First-principles data

HSE06+D3(BJ) gives substitutional S on the O site in AgNCO (P21/m) (1 in every 8 substituted) (remark: doubtful: it includes the strain energy of another functional's geometry) a substitutional energy of 0.68 eV.
HSE06 hybrid DFT predicts that substitutional Sb on the Te site (site 1 of 5) in Zn7Se2Te5 (Cm) (1 in every 15 substituted) (remark: doubtful: it includes the strain energy of another functional's geometry) has a substitutional energy of 1.93 eV.
PET-OMat-S (machine-learned potential) gives substitutional In on the Tl site (site 1 of 2) in ordered K0.5Na0.5TlBr2 (P2/m) (1 in every 8 substituted) a substitutional energy of 0.44 eV.
r2SCAN meta-GGA predicts that substitutional Bi on the Si site (5-fold site) in Ca2Pt7GaSi3 (I-4m2) (1 in every 6 substituted) has a substitutional energy of 2.78 eV.
HSE06 hybrid DFT predicts that substitutional Au on the Pt site (next to 8 Pt and 4 Zn) in Pt5Pd2Zn (I4/mmm) (1 in every 25 substituted) has a substitutional energy of 0.74 eV.
MACE-MPA-0 (machine-learned potential) predicts that substitutional Ga on the Pb site (site 1 of 6) in Pb6SSe3Te2 (Pmm2) (1 in every 24 substituted) has a substitutional energy of 0.55 eV.
HSE06 hybrid DFT predicts that substitutional Si on the Al site in Co3PtAl4 (P4/mmm) (1 in every 16 substituted) has a substitutional energy of 0.59 eV.
DFT (PBEsol) gives substitutional Al on the In site in TlCu2InCl6 (R-3) (1 in every 4 substituted) a substitutional energy of -1.45 eV.
optPBE-vdW predicts that substitutional K on the Ba site (site 1 of 2) in 6H-barium ruthenium trioxide (P63/mmc) (1 in every 6 substituted) has a substitutional energy of 2.85 eV.
DFT-LDA gives substitutional Ga on the Ge site in HfCoGe (P4/nmm) (1 in every 8 substituted) (remark: doubtful: it includes the strain energy of another functional's geometry) a substitutional energy of 0.63 eV.
DFT-LDA predicts that substitutional Cl on the Se site (6-fold site) in Sb2Se2Te (R3m) (1 in every 14 substituted) (remark: doubtful: it includes the strain energy of another functional's geometry) has a substitutional energy of -0.25 eV.
r2SCAN meta-GGA predicts that substitutional Se on the Te site in Zr6CuTe2 (P31m) (1 in every 12 substituted) has a substitutional energy of -0.49 eV.
PET-OMat-S (machine-learned potential) gives substitutional Bi on the Ti site in C54 titanium disilicide (Fddd) (1 in every 12 substituted) a substitutional energy of 5.85 eV.
r2SCAN meta-GGA gives substitutional Hf on the Zr site in Zr4FeCo (I422) (1 in every 16 substituted) a substitutional energy of -0.05 eV.
DFT (PBEsol) predicts that Cd substituting for Al in InGa2AlP4 (I-4) (1 in 4) has a substitutional energy of 1.77 eV.
HSE06 hybrid DFT predicts that substitutional Mg on the Hf site in CdI2-type hafnium(IV) telluride (1 in every 9 substituted) (remark: doubtful: it includes the strain energy of another functional's geometry) has a substitutional energy of 2.06 eV.
r2SCAN meta-GGA gives substitutional Se on the Ge site (6-fold site) in orthorhombic CaGe2O5 (1 in every 8 substituted) a substitutional energy of 4.72 eV.
r2SCAN+SOC predicts that Al substituting for Si (site 4 of 6) in Si6Ge5Sn (Pm) (1 in 24) (remark: doubtful: it includes the strain energy of another functional's geometry) has a substitutional energy of 0.55 eV.
MACE-MPA-0 (machine-learned potential) gives substitutional Zn on the Ga site (4-fold site) in Sr2Pt4Ga3Si (C222) (1 in every 9 substituted) (remark: doubtful: it relaxed to a cell whose proportions differ from the given one's by over 8%) a substitutional energy of 0.27 eV.
PET-OMat-S (machine-learned potential) predicts that substitutional Zr on the Ti site (next to 4 Co, 6 Ti and 4 W) in Ti4WCo3 (P4/mmm) (1 in every 16 substituted) has a substitutional energy of 0.58 eV.
HSE06 hybrid DFT gives substitutional Rh on the Ir site in IrAlF6 (R-3) (1 in every 4 substituted) a substitutional energy of -1.22 eV.
DFT (PBEsol) predicts that W substituting for Zr in ZrTi2NiSi4 (Pm) (1 in 4) has a substitutional energy of 1.59 eV.
HSE06 hybrid DFT predicts that substitutional P on the N site in SrLaRh2N2 (P-4m2) (1 in every 8 substituted) has a substitutional energy of 0.68 eV.
DFT (PBEsol) gives substitutional Sn on the Ga site in V6PtGa (Pm-3) (1 in every 4 substituted) a substitutional energy of 0.72 eV.
HSE06 hybrid DFT gives substitutional Au on the Al site in D0c Pt3Al (1 in every 8 substituted) (remark: doubtful: it includes the strain energy of another functional's geometry) a substitutional energy of 4.17 eV.
r2SCAN meta-GGA predicts that substitutional In on the Si site in diiron silicide (Fe2Si) (P-3m1) (1 in every 12 substituted) (remark: doubtful) has a substitutional energy of 2.37 eV.
r2SCAN meta-GGA predicts that substitutional Se on the Zn site in chalcopyrite-type zinc germanium diphosphide (1 in every 8 substituted) has a substitutional energy of 3.19 eV.
MACE-MPA-0 (machine-learned potential) gives substitutional Al on the Sn site in MgAg2Sn (P4/mmm) (1 in every 8 substituted) a substitutional energy of 0.06 eV.
HSE06 hybrid DFT predicts that Al substituting for C (site 1 of 3) in Ge2Si3C3 (Pm) (1 in 12) has a substitutional energy of 1.08 eV.
r2SCAN meta-GGA gives Re substituting for Mn in Cu4MnTe4 (I-42m) (1 in 4) a substitutional energy of 2.26 eV.
DFT-LDA predicts that substitutional Au on the Pt site in 1T-platinum(IV) selenide (1 in every 9 substituted) (remark: doubtful: it includes the strain energy of another functional's geometry) has a substitutional energy of 1.09 eV.
DFT-LDA predicts that substitutional Al on the Zn site (next to 1 Ge and 4 Zn) in Sr2Zn5Ge3 (Cmm2) (1 in every 15 substituted) (remark: doubtful: it includes the strain energy of another functional's geometry) has a substitutional energy of -0.15 eV.